Calculated properties

We ran r²SCAN+rVV10 on an S vacancy with added Cl near the interface of amorphous Al2O3 on monolayer MoS2 (defect depth 1.5 Å from interface 1, host monolayer MoS2) (remark: one site in one model; the same calculation in HSE06 missed its lab check) and found that its ε(+1/0) − E_VBM (monolayer MoS2) is 1.35 eV.

We ran r²SCAN+rVV10 on interstitial H near the interface of amorphous SiO2 on monolayer MoS2 (0.4 Å into the monolayer MoS2 from interface 2, bonded to 1 O at charge +1, bonded to 1 S at charge -1) (remark: one site in one model; a metastable level in HSE06; includes a wider rearrangement of the stack; the same calculation in HSE06 missed its lab check) and found that its ε(+1/0) − E_VBM (monolayer MoS2) is 1.65 eV.